Computed values

According to ωB97M-V//ωB97X-D3(BJ), the gas-phase ion-pair formation e⁻ + La(NMe2)2(OH) → La(NMe2)2⁺ + OH⁻ + e⁻ (remark: not checked against measurements) has a thermochemical threshold energy at 0 K of 8.11 eV.

At the r2SCAN level, a Si dangling bond (backed by three C) near the interface of SiO2 on 4H-SiC(11-20) (0.8 Å into the 4H-SiC from interface 1, total charge 0, reaction: Si-H + H′2 → Si-H′ + HH′) (remark: one path at one site in one model; an end point may not be fully relaxed; the path dips below its end; the products have a lower arrangement; the same calculation in HSE06 missed its lab check) shows a reverse barrier of 2.51 eV and a reaction energy (final less initial state) of 0.15 eV.